compound	symmetry	case	functional	remark	result
C18H10Cl2O2S2	P-1	uniaxially strained by +0.75% along [100]	PET-OMAD-S+D3(BJ) (machine-learned potential)	-	ΔE vs. the undeformed cell 0.016 meV atom⁻¹; uniaxial stress (+ tensile, − compressive) 0.069 GPa
ordered Ge0.75Si0.25	P2_1/m	(001)-plane biaxial strain: +2%	DFT-PBEsol	-	ΔE vs. the undeformed cell 8.713 meV atom⁻¹; average of the two in-plane principal stresses (tension taken as positive) 3.152 GPa
C38-type MnAlGe	-	-2.25% biaxial (001) strain at constant perpendicular cell length	SevenNet-l3i5 (machine-learned potential)	-	ΔE vs. the undeformed cell 13.98 meV atom⁻¹; average of the two in-plane principal stresses (tension taken as positive) -6.859 GPa
BaCu2SnGe	I4mm	(001)-plane biaxial strain: -1.2%	MACE-MPA-0 (machine-learned potential)	-	ΔE vs. the undeformed cell 1.508 meV atom⁻¹; average of the two in-plane principal stresses (tension taken as positive) -0.881 GPa
WPd2Pt	I4/mmm	(001)-plane biaxial strain: +3%	EAM (force field)	-	ΔE vs. the undeformed cell 9.096 meV atom⁻¹; average of the two in-plane principal stresses (tension taken as positive) 2.639 GPa
CaOF	C2/m	+3.6% biaxial (001) strain at constant perpendicular cell length	DFT-PBEsol	doubtful: two programs disagree under PBEsol	ΔE vs. the undeformed cell 15.34 meV atom⁻¹
NaBrF2	R-3m	-3.6% biaxial strain in the (0001) plane	WC	-	ΔE vs. the undeformed cell 6.176 meV atom⁻¹; average of the two in-plane principal stresses (tension taken as positive) -1.591 GPa
MgTaCu4	F-43m	+0.75% biaxial strain in the (001) plane	PET-MAD-S 1.6 (machine-learned potential)	-	ΔE vs. the undeformed cell 0.796 meV atom⁻¹; average of the two in-plane principal stresses (tension taken as positive) 1.255 GPa
Sr2Cu3O5	Cmmm	uniaxially strained by +1.6% along [100]	SevenNet-0 (machine-learned potential)	-	ΔE vs. the undeformed cell 1.710 meV atom⁻¹; uniaxial stress (+ tensile, − compressive) 2.503 GPa
C16H10ZnN4O2	P-1	uniaxially strained by -2.4% along [100]	SevenNet-l3i5+D3(BJ) (machine-learned potential)	-	ΔE vs. the undeformed cell 0.157 meV atom⁻¹; uniaxial stress (+ tensile, − compressive) -0.199 GPa
Ru3Co3Ni	I4mm	(001)-plane biaxial strain: -3%	DFT-r2SCAN	doubtful	ΔE vs. the undeformed cell 16.61 meV atom⁻¹; average of the two in-plane principal stresses (tension taken as positive) -8.364 GPa
InB3N2P2	Pmm2	-1.5% biaxial strain in the (010) plane	rev-vdW-DF2	-	ΔE vs. the undeformed cell 11.90 meV atom⁻¹; average of the two in-plane principal stresses (tension taken as positive) -9.189 GPa
BTe3O3F15	P6_3/m	+3% biaxial (0001) strain at constant perpendicular cell length	rVV10	-	ΔE vs. the undeformed cell 3.194 meV atom⁻¹; average of the two in-plane principal stresses (tension taken as positive) 0.999 GPa
Nb2MoWSe8	Pm	+2% biaxial (001) strain at constant perpendicular cell length	r2SCAN+D3(BJ)	-	ΔE vs. the undeformed cell 11.20 meV atom⁻¹; average of the two in-plane principal stresses (tension taken as positive) 4.170 GPa
TiTa4Fe5	P4/mmm	(001)-plane biaxial strain: -1.2%	PET-OMat-S (machine-learned potential)	-	ΔE vs. the undeformed cell 3.516 meV atom⁻¹; average of the two in-plane principal stresses (tension taken as positive) -3.382 GPa
AgCuHgSnTe4	I-4	+3% strain along [100], no Poisson relaxation	DFT-r2SCAN	-	ΔE vs. the undeformed cell 4.906 meV atom⁻¹; uniaxial stress (+ tensile, − compressive) 1.683 GPa
Ag5PO4F2	Amm2	uniaxially strained by +3% along [100]	DFT-r2SCAN	-	ΔE vs. the undeformed cell 2.358 meV atom⁻¹; uniaxial stress (+ tensile, − compressive) 1.777 GPa
Ba2CuFeO3S	P4/nmm	(100)-plane biaxial strain: -1.2%	MACE-MPA-0 (machine-learned potential)	-	ΔE vs. the undeformed cell 1.936 meV atom⁻¹; average of the two in-plane principal stresses (tension taken as positive) -1.568 GPa
HfCu4Zn	F-43m	uniaxially strained by -1% along [110]	PET-OMat-S (machine-learned potential)	-	ΔE vs. the undeformed cell 0.708 meV atom⁻¹; uniaxial stress (+ tensile, − compressive) -1.652 GPa
ZrSnSe4	-	two-dimensional structure, biaxially strained in plane by +1%	PET-MAD-S 1.6 (machine-learned potential)	-	ΔE vs. the undeformed cell 1.994 meV atom⁻¹; mean normal membrane stress (tension positive) 0.736 N/m
ordered Ge0.875Si0.125	P-4m2	+2% strain along [100], no Poisson relaxation	DFT (LDA)	-	ΔE vs. the undeformed cell 3.862 meV atom⁻¹; uniaxial stress (+ tensile, − compressive) 2.626 GPa
YSc2AlN4	C2/m	(010)-plane biaxial strain: +1%	MACE-MPA-0 (machine-learned potential)	-	ΔE vs. the undeformed cell 2.845 meV atom⁻¹; average of the two in-plane principal stresses (tension taken as positive) 3.840 GPa
BaAl2O4	P6322	+1.2% biaxial strain in the (0001) plane	DFT-PBEsol	-	ΔE vs. the undeformed cell 2.315 meV atom⁻¹; average of the two in-plane principal stresses (tension taken as positive) 2.132 GPa
RbGaHf2O6	P4/mmm	(110)-plane biaxial strain: +3%	DFT-r2SCAN	doubtful: two programs disagree under PBEsol	ΔE vs. the undeformed cell 24.51 meV atom⁻¹